Computed values

Formula, Symmetry, Case, measured, Functional, Remark, Result
monoclinic Hf3ZrS5Se3, Pm, "sheet, 1 ML", -, r²SCAN+D3(BJ), -, cleaving energy 0.33 J/m^2
orthorhombic LaScO3(001), -, 8.5 Å thick film, -, DFT-PBE, -, ionization energy 5.43 eV
Y2TeO6, R-3, "(10-11) surface, 19.5 Å film", -, DFT-PBE, -, ionization energy 5.93 eV
FeB, Pnma, "(001) surface, 4.0 Å film", -, DFT-PBE, -, DOS near EF (about ±0.2 eV) 0.388 states/eV per atom; spin polarization P close to the Fermi level -34.95 %; largest on-site spin moment 2.323 Bohr magnetons
rhombohedral Mg2Zn3O5, R3m, "neutral Zn vacancy (site 1 of 3), 30-atom supercell", -, PBE+D3, -, cell spin magnetic moment 1.999 Bohr magnetons; largest on-site spin moment 0.410 Bohr magnetons
ZnO, -, -, band gap 3.2 eV (300 K), PBE+rVV10L, -, theoretical Eg 0.72 eV
rhombohedral HgSiN2, R3m, "neutral Hg vacancy, 28-atom supercell", -, TPSS, doubtful, DOS near EF (about ±0.4 eV) 0.260 states/eV per atom
rhombohedral BiSbSe2Te, R3m, "sheet, 1 ML", -, PBE+D3(BJ), -, me* 0.10 m₀
GeBi2Se2Te2, R3m, "sheet, 2 layers", -, r²SCAN+rVV10, doubtful, ionization energy 5.29 eV
orthorhombic MgZn3O4(010), Amm2, 3.9 Å thick film, -, AM05, -, surface energy γ 3.04 J/m^2
rhombohedral W4Mo(0001), R-3m, 13.7 Å thick film, -, EAM (force field), -, surface energy γ 3.34 J/m^2
rhombohedral ZrCl, R-3m, -, -, LDA (VWN), -, theoretical Eg 0.00 eV
SnSiGe, Cm, "(010) surface, 6.3 Å film, hydrogen-capped", -, PBE0, -, ionization energy 5.49 eV
InP(110), -, 12.5 Å thick film, "surface energy 0.86 J/m² ((110) face, fracture surface energy)", DFT-PBEsol, -, surface energy γ 0.70 J/m^2
WTe2, Pmn21, "sheet, 1 layer", -, DFT (LDA), doubtful: it includes the strain energy of another functional's geometry, formation enthalpy -0.06 eV atom⁻¹
cubic RbCdF3, Pm-3m, "Ba on the Rb site, 1/8 substitution", -, r²SCAN+rVV10, doubtful: it includes the strain energy of another functional's geometry, energy of substitution -1.10 eV
rhombohedral GaAl4As3Sb2, R3m, -, -, DFT-PBEsol, without LO-TO splitting, maximum zone-center phonon frequency (no LO-TO splitting) 362 cm^-1
rhombohedral InGaS3(10-10), R32, 5.6 Å thick film, -, DFT-PBE, -, electron affinity (EA) 4.45 eV
tetragonal SrCaPb2Ti4O12, I4/mmm, -, -, DFT-PBE, -, maximum phonon frequency at Γ (simulation cell) 795.0 cm^-1
β-Si3N4(0001), -, 7.3 Å thick film, bulk Si3N4 (amorphous): band gap 5.0 eV (stoichiometric), DFT-PBE, -, theoretical Eg 1.83 eV
Ni2GaSb, Pmn21, -, -, DFT-PBE, -, DOS near EF (about ±0.2 eV) 0.316 states/eV per atom
α-GeSe, Pnma, "sheet, layer count 2", -, DFT (LDA), doubtful, cleaving energy 0.43 J/m^2
tetragonal In2AsBi, P4mm, "sheet, 1 ML", -, rev-vdW-DF2, -, cleaving energy 0.67 J/m^2
tetragonal LaMnAs(100), P4/nmm, 4.0 Å thick film, -, r²SCAN+rVV10, -, magnetization M 0.33 Bohr magnetons per atom
orthorhombic Ga2Al2P3As, Pmm2, "neutral antisite Al on the P sublattice (site 1 of 2), 32 atoms per supercell, pure elements as reference", -, PBE+D3(BJ), doubtful: it includes the strain energy of another functional's geometry, formation energy E_f 3.66 eV
Sn2Si3C2Ge3, P1, "In substituting for Sn (site 1 of 2), 1 in 6", -, AM05, -, DOS near EF (about ±0.4 eV) 0.110 states/eV per atom
tetragonal Si3CGe2, I-4m2, -, -, DFT (r2SCAN), -, DOS near EF (about ±0.4 eV) 0.081 states/eV per atom
tetragonal NiCu2Zn, P4/mmm, "(001) biaxial strain, ε∥ = -1.6%", -, RPBE, -, DOS near EF (about ±0.4 eV) 0.294 states/eV per atom
trigonal InGaAs2(11-20), P3m1, 6.3 Å thick film, -, DFT-PBE, -, surface energy γ 0.43 J/m^2
hexagonal Gd2O3, P-3m1, "(0001) surface, 5.8 Å film", -, MACE-MPA-0+D3(BJ) (machine-learned potential), -, surface energy γ 1.13 J/m^2
cubic BAs, F-43m, "(110) surface, 10.1 Å film", "bulk BAs (F-43m): smallest direct gap 4.12 eV (298 K, ellipsometry)", HSE06@PBE, -, theoretical minimum direct band gap 2.441 eV
NiAl7, P-6m2, "(11-20) surface, 4.2 Å film", -, DFT-PBE, -, workfunction 4.10 eV